{"compound": "Cu₂Al", "space_group": "I4/mmm, No. 139", "method": "r2SCAN meta-GGA", "calculated band gap [eV]": 0.00}